Simulation summary

Compound  Symmetry  System  Functional  Remark  Result
ordered Hf1.5Zr0.5Rh  P4mm, no. 99  -  rMS-RPBEl  -  electronic DOS in a window of about ±0.4 eV centered on the Fermi energy 0.775 states/eV per atom
Ta3Nb8  C2/m  -  DFT-PBEsol  -  electronic DOS in a window of about ±0.4 eV centered on the Fermi energy 1.375 states/eV per atom
CoNi2Cu  P4/mmm, no. 123  -  DFT-PBEsol  -  electronic DOS in a window of about ±0.4 eV centered on the Fermi energy 0.985 states/eV per atom; spin polarization near E_F -54.37 %; largest on-site spin moment 1.699 Bohr magnetons
Sr2Ag4ZnAl3  P-4m2, no. 115  point defect Tl_Al (4-fold site), 1/12 substitution  vdW-DF2  -  electronic DOS in a window of about ±0.4 eV centered on the Fermi energy 0.548 states/eV per atom
Sr2YS3  P-3m1, no. 164  point defect Xe_i^{0}, supercell size: 24 atoms  SOGGA  -  electronic DOS in a window of about ±0.4 eV centered on the Fermi energy 0.249 states/eV per atom
Y6ZrO12  R-3  neutral O interstitial, 38-atom cell  DFT-HSE06  -  electronic DOS in a window of about ±0.4 eV centered on the Fermi energy 0.505 states/eV per atom
TaPd2  Immm  Ga substituting for Pd, 1 in 18  r2SCAN-L  -  electronic DOS in a window of about ±0.4 eV centered on the Fermi energy 0.555 states/eV per atom
LaCo12B6  R-3m  neutral Co vacancy (3-fold site), 38-atom cell  DFT-PBEsol  -  electronic DOS in a window of about ±0.4 eV centered on the Fermi energy 0.898 states/eV per atom; spin polarization near E_F -20.68 %; net magnetic moment of the simulation cell (spin only) 11.4 Bohr magnetons; largest on-site spin moment 0.928 Bohr magnetons
CaLa2SnN  P4/mmm, no. 123  point defect V_Sn^{0}, supercell size: 30 atoms  DFT-PBEsol  -  electronic DOS in a window of about ±0.4 eV centered on the Fermi energy 0.607 states/eV per atom
DyPdBi  F-43m, no. 216  -  DFT-r2SCAN  doubtful: the cells may be in different spin or electronic states, so their differences needn't come from the stated change  electronic DOS in a window of about ±0.4 eV centered on the Fermi energy 1.464 states/eV per atom; largest on-site spin moment 4.711 Bohr magnetons
ordered Mg3Ga0.5Al0.5  P4/mmm, no. 123  point defect Ga_Al^{0}, supercell size: 64 atoms  DFT-HSE06  doubtful  electronic DOS in a window of about ±0.4 eV centered on the Fermi energy 0.311 states/eV per atom
UV2O6  P-31m, no. 162  -  DFT-r2SCAN  doubtful  electronic DOS in a window of about ±0.4 eV centered on the Fermi energy 0.601 states/eV per atom; spin polarization near E_F 98.27 %